Computed values

When ordered Mg0.5Cd0.5Se (Cm, monoclinic) is calculated with r2SCAN+rVV10 and r2SCAN, the hole polaron mass is 1.0 m_e. When CuCdAlS3 (Cm, monoclinic) is calculated with DFT-r2SCAN, the hole polaron mass is 1.6 m_e. When CuScS2 (P2/m) is calculated with DFT-r2SCAN, the hole polaron mass is 0.83 m_e. When HfNiGe (F-43m, cubic) is calculated with DFT-r2SCAN, the hole polaron mass is 0.71 m_e. When BaY2Se4 (Pnma, orthorhombic) is calculated with r2SCAN+rVV10 and r2SCAN, the hole polaron mass is 1.1 m_e. When GaAlP2S8 (P222) is calculated with r2SCAN+rVV10 and r2SCAN, the hole polaron mass is 2.6 m_e. We ran DFT-r2SCAN on Li3Sb (Fm-3m) and found that its hole polaron mass is 0.43 m_e. When CuGaSnSe4 (I-4) is calculated with r2SCAN+rVV10 and r2SCAN, the hole polaron mass is 0.87 m_e.